First-principles data

Within rev-vdW-DF2//r2SCAN+rVV10, the etch step (*O)SiF3 + HF(g) + NH3(g) → *OH + NH3(g) + SiF4(g) (HF breaking the last Si-O back bond, with NH3 as the proton's relay) on α-cristobalite SiO2(101) with 4.9 single silanols per nm² (1.63 nm² cell) (remark: not checked against measurements; a proton is already shared or passed in the adsorbed state) is found to have a co-adsorption energy of both molecules before reaction (negative if bound) of -1.78 eV.